Q: What does r²SCAN+rVV10 give for CaInBi2 (space group P4/mmm)?
A: The elastic shear modulus is 14.0 GPa, the modulus of elasticity in tension is 37.3 GPa, the Poisson coefficient is 0.33, the mass density is 7.96 g/cm3, the bulk modulus under hydrostatic loading is 35.7 GPa and the universal elastic anisotropy index is 1.8.

Task: estimate the r²SCAN result for NiLaSi₂ (space group Cmcm, #63).
Answer: mean atoms-in-molecules (AIM) basin volume for La 20.6 Å3, mean atoms-in-molecules (AIM) basin volume for Ni 14.8 Å3 and mean atoms-in-molecules (AIM) basin volume for Si 18.3 Å3

Task: estimate the r²SCAN result for Al₂Cu₂Ni₂VHf (space group P-4m2, #115).
Answer: density of states at the Fermi level with spin-orbit coupling 0.29 per eV per atom and SOC-corrected cohesive energy 4.72 eV atom⁻¹

Task: estimate the r²SCAN+U result for MnCrVO4 (space group Imma).
Answer: mean atoms-in-molecules (AIM) basin volume for Mn 11.8 Å3, mean atoms-in-molecules (AIM) basin volume for Cr 7.8 Å3, mean atoms-in-molecules (AIM) basin volume for V 7.9 Å3 and mean atoms-in-molecules (AIM) basin volume for O 12.3 Å3

Q: What does r²SCAN give for LaCo2Ge (space group P63/mmc)?
A: The σ_abs/V for a small spherical nanoparticle in water at λ = 400–700 nm is 21 μm²/μm³ and the σ_abs/V for a small spherical nanoparticle in water at λ = 700–1350 nm is 6.6 μm²/μm³.

Q: What does r²SCAN+rVV10 give for C6H6N2S (space group P21/c)?
A: The density-of-states mass of conduction electrons is 18 m0, the N_C (300 K) is 1.9e+21 cm⁻³, the E_CB2 − E_CB1 is 0.00 eV, the effective mass (holes) is 8.9 m0, the DOS effective mass m*_DOS (holes) is 9.3 m0 and the N_v at 300 K is 7.1e+20 cm⁻³.

Q: What does r²SCAN give for Au₂Ni₇ (space group P-31m, #162)?
A: The Ni 3d partial density of states at the Fermi level per eV per Ni atom is 1.39 and the Au 5d partial density of states at the Fermi level per eV per Au atom is 0.21.

Task: estimate the r²SCAN result for Ni₂LuGe₂ (space group I4/mmm, #139).
Answer: ε″ (interband, 3 eV) 10 and ε″ (interband, 5 eV) 8.3